{"compound": "europium gallium germanide EuGaGe", "space_group": "P63/mmc", "system": "neutral Eu vacancy (site 1 of 2), simulation box of 36 atoms", "method": "PBEsol", "electronic density of states near the Fermi level (within about 0.4 eV) [states/eV per atom]": 2.062, "degree of spin polarisation around E_F [%]": 89.04, "cell spin magnetic moment [Bohr magnetons]": 76.06, "highest spin moment of any atom [Bohr magnetons]": 6.771}
{"compound": "cesium beryllium iodide CsBe2I5", "space_group": "C2", "system": "neutral I vacancy (site 2 of 3), simulation box of 32 atoms", "method": "PBEsol", "mean radial displacement of the defect's first coordination shell (positive outward) [Å]": -0.046, "maximum atomic displacement in the host lattice [Å]": 0.150}